Simulation summary

With DFT-HSE06, we obtain for V_O with added N near the a-La₂O₃/a-HfO₂ interface (0.5 Å into the a-HfO₂ from interface 1) (remark: one site in one model) an integrated spin density in charge state +1 of 0.00 Bohr magnetons, a shortest bond length of the N atom, to O, charge state +1 of 1.506 Å and an IAO atomic charge of N for the defect in charge state +1 of -0.52 e. With DFT-HSE06, we obtain for an O vacancy with added 2 H near the interface of Hf0.5Zr0.5O2/SiO2 on Si(001) (0.1 Å into amorphous Hf₀.₅Zr₀.₅O₂ from interface 2, the first SiO₂/Hf₀.₅Zr₀.₅O₂ interface) (remark: one site in one model) an integrated spin density in charge state 0 of 0.00 Bohr magnetons. With DFT-HSE06, we obtain for Si replacing Al near the interface of an amorphous Al₂O₃ layer on amorphous SiO₂ (d = 1.7 Å from interface 2 into a-Al₂O₃, local coordination 4 × O) (remark: one site in one model) an integrated spin density in charge state 0 of 1 Bohr magnetons, a shortest bond length of the Si atom, to O, charge state 0 of 1.607 Å, an IAO atomic charge of Si for the defect in charge state 0 of 1.78 e and a peak single-atom spin from Hirshfeld population analysis, on Al, in the 0 charge state of 0.28 Bohr magnetons. Calculations on interstitial H near the interface of SiO2 on relaxed Si0.25Ge0.75(001) (0.6 Å into the Si₀.₂₅Ge₀.₇₅ from interface 2, 2 Si neighbours at charge +1, 1 Si at charge -1) with DFT-HSE06 (remark: one site in one model; its rebonding leaves an atom further out short of a bond) yield an integrated spin density in charge state -1 of 0.00 Bohr magnetons, a shortest bond length of the H atom, to Si, charge state -1 of 1.508 Å and an IAO atomic charge of H for the defect in charge state -1 of -0.17 e. Calculations on F_i point defect near the interface of a-Al₂O₃ on a-InGaZn₄O₇ (on the a-Al₂O₃ side, 3.7 Å from interface 1, bonds to Al: 1 at charge +1, 2 at charge -1) with DFT-HSE06 (remark: one site in one model; the defect moves or rebonds away from this site; its depth differs with its charge) yield an integrated spin density in charge state +1 of 0.00 Bohr magnetons, a shortest bond length of the F atom, to Al, charge state +1 of 1.848 Å and an IAO atomic charge of F for the defect in charge state +1 of -0.51 e. With rev-vdW-DF2 on r2SCAN+rVV10 geometries, we obtain for one Si atom on defective freestanding ML h-BN (single V_B) (at the transition state for permeation) a total magnetic moment μ_tot (spin contribution) of 1 Bohr magnetons. With DFT-HSE06, we obtain for Ga on Al's site near the interface of amorphous Al2O3 on amorphous In3GaZn2O8 (0.3 Å into the amorphous In3GaZn2O8 from interface 1, at a site bonded to 5 O) (remark: one site in one model) an integrated spin density in charge state 0 of 0.00 Bohr magnetons, a shortest bond length of the Ga atom, to O, charge state 0 of 1.820 Å and an IAO atomic charge of Ga for the defect in charge state 0 of 1.10 e. With DFT-HSE06, we obtain for S on Si's site with added H near the interface of SiO2 on Si(001) (model 3) (3.7 Å into the Si from interface 1) (remark: one site in one model) an integrated spin density in charge state 0 of 1 Bohr magnetons and a peak single-atom spin from Hirshfeld population analysis, on Si, in the 0 charge state of 0.24 Bohr magnetons. Calculations on an extra Rh atom in hydrogenated amorphous silicon, with 10% H (charge +1, mean over cells' lowest sites) with DFT-r2SCAN (remark: a learned potential made the glass) yield a net spin magnetization of 0.0 Bohr magnetons. With DFT-HSE06, we obtain for a near-interfacial H_i defect in a heterostructure of a-Al₂O₃ on bixbyite In₂O₃(001) (distance to interface 1 = 1.2 Å, in a-Al₂O₃, CN(O) = 1 at q = +1, CN(In) = 2 at q = -1) (remark: one site in one model; its depth differs with its charge) an integrated spin density in charge state -1 of 0.00 Bohr magnetons, a shortest bond length of the H atom, to In, charge state -1 of 1.854 Å and an IAO atomic charge of H for the defect in charge state -1 of -0.22 e. Calculations on a three-N-backbonded Ga dangling bond plus SH near the interface between Si₃N₄ and the polar faces of GaN (depth 0.6 Å in the GaN, Ga-polar (0001) face against Si₃N₄, interface 1) with DFT-HSE06 (remark: one site in one model; the passivant also bonds to other atoms; the defect moves or rebonds away from this site; its depth differs with its charge) yield an integrated spin density in charge state +1 of 1 Bohr magnetons and a peak single-atom spin from Hirshfeld population analysis, on N, in the +1 charge state of 0.46 Bohr magnetons. With DFT-r2SCAN, we obtain for a single Mo interstitial in amorphous SiOₓ, x = 1.75 (defect charge +1, ensemble average over cells) (remark: the glass is a bond-switching model) a net spin moment at the migration saddle point of 5 Bohr magnetons, a closest-atom distance from Mo in the transition-state configuration for migration of 2.30 Å and an E_strain(TS) of the amorphous host, migration of 0.51 eV. Calculations on an O-vacancy defect near the Hf₀.₅Zr₀.₅O₂(100) (orthorhombic)/Al₂O₃ (amorphous) interface (d = 5.1 Å from interface 1 into a-Al₂O₃, local coordination 3 × Al) with DFT-HSE06 (remark: one site in one model) yield an integrated spin density in charge state +1 of 1 Bohr magnetons, a R_min(Al-Al) across the vacancy (charge +1) of 3.09 Å and a peak single-atom spin from Hirshfeld population analysis, on Al, in the +1 charge state of 0.38 Bohr magnetons. Calculations on substitutional O at the C site near the interface between SiO₂ and the polar faces of 4H-SiC (0.1 Å from the C-face 4H-SiC (0001̄) interface (interface 2) into the amorphous SiO₂, bonded to 4 Si) with DFT-HSE06 (remark: one site in one model) yield an integrated spin density in charge state +1 of 1 Bohr magnetons, a shortest bond length of the O atom, to Si, charge state +1 of 1.757 Å, an IAO atomic charge of O for the defect in charge state +1 of -0.81 e and a peak single-atom spin from Hirshfeld population analysis, on Si, in the +1 charge state of 0.41 Bohr magnetons. With DFT-HSE06, we obtain for an O vacancy with 2 N in place of 2 O beside it near the interface of Al2O3 on GaN(0001) (amorphous Al₂O₃ on GaN(0001) (Ga face), interface no. 1, 0.8 Å from the interface into the Al₂O₃) (remark: one site in one model; involves a charge at which two N have bonded as N2 or its anion; the defect moves or rebonds away from this site) an integrated spin density in charge state +3 of 1 Bohr magnetons and a peak single-atom spin from Hirshfeld population analysis, on N, in the +3 charge state of 0.41 Bohr magnetons. With DFT-HSE06, we obtain for H_i close to the Si(001)–Al₂O₃ boundary (0.2 Å into the amorphous Al2O3 from interface 1, the upper (001) face of Si against Al2O3, bonded to 1 O at charge +1, bonded to 1 Si at charge -1) (remark: one site in one model) an integrated spin density in charge state -1 of 0.00 Bohr magnetons, a shortest bond length of the H atom, to Si, charge state -1 of 1.490 Å and an IAO atomic charge of H for the defect in charge state -1 of -0.15 e.